{"formula": "ZrO2(-111) (monoclinic, hydroxylated, bridging OH at 4.5 nm⁻²)", "case": "surface Zr atom (bonded to 6 O, and to N of the adsorbate; 1.4 Å below the adsorbate-free surface's top heavy atom) beside intact adsorbed Hf(NMe2)4, coverage 0.75 per nm²", "xc": "PBEsol ΔSCF on r2SCAN+rVV10 geometries", "remark": "its lab check passed, but had no case like this; a bond of the surface opens; less sure for a transition metal in a compound", "core-level Zr 3d5/2 binding-energy shift (relative to the substrate's own line) [eV]": -0.08}